{"formula": "Al7P4Sb3", "sg": "R3, no. 146", "case": "-1% equibiaxial strain in (11-20)", "xc": "PET-OMat-S (machine-learned potential)", "energy difference ΔE with respect to the unstrained lattice [meV atom⁻¹]": 2.046, "average in-plane normal stress (+ tensile, − compressive) [GPa]": -1.366}
{"formula": "Sc2CrAuC", "sg": "Cmmm, no. 65", "case": "up-up-down spin configuration", "xc": "WC", "remark": "doubtful: it includes the strain energy of another functional's geometry", "total energy with respect to the solution started from parallel spins [meV per Cr atom]": 16.10}
{"formula": "Cd5Zn2Se2Te5", "sg": "R3m, no. 160", "xc": "GGA-PBEsol", "remark": "doubtful: the gap is so narrow that the bands may be inverted", "effective mass of electrons [m0]": 0.05}
{"formula": "BaNiO2", "sg": "Cmcm, no. 63", "xc": "r²SCAN", "effective mass of electrons [m0]": 1.46}
{"formula": "Sc2OsPd", "sg": "P4/mmm, no. 123", "case": "at the lattice parameters of Sc2OsNi", "xc": "HSEsol", "bulk elastic modulus [GPa]": 199}
{"formula": "BeZnTe2", "sg": "P-4m2, no. 115", "case": "+0.75% equibiaxial strain in (001)", "xc": "GGA-PBEsol", "V/N [Å^3/atom]": 25.1}
{"formula": "LaLuSi2", "sg": "Amm2, no. 38", "xc": "GGA-PBEsol", "lowest Γ-point phonon frequency excluding acoustic modes (imaginary reported as negative) [cm-1]": 109.1}
{"formula": "Cd2PbS3", "sg": "I4/mmm, no. 139", "xc": "SevenNet-l3i5 (machine-learned potential)", "remark": "without LO-TO splitting", "highest phonon wavenumber at q = 0 (without LO–TO splitting) [cm-1]": 249}
{"formula": "CuAl2-type AgIn2", "case": "ε_[001] = +1.5%, uniaxial", "xc": "r2SCAN+SOC", "remark": "doubtful: the k-mesh, or the interpolation on it, may be too coarse", "energy difference ΔE with respect to the unstrained lattice [meV atom⁻¹]": 0.813, "uniaxial stress σ (positive in tension) [GPa]": 0.958}
{"formula": "SrCd6ZnAg3", "sg": "Amm2, no. 38", "xc": "HSEsol+SOC", "calculated Eg [eV]": 0.00}
{"formula": "K2AgCl", "sg": "Cmcm, no. 63", "xc": "MACE-MPA-0 (machine-learned potential)", "V/N [Å^3/atom]": 35.3}
{"formula": "Zn4NiAuGa2", "sg": "P4/mmm, no. 123", "xc": "r²SCAN", "V/N [Å^3/atom]": 14.9}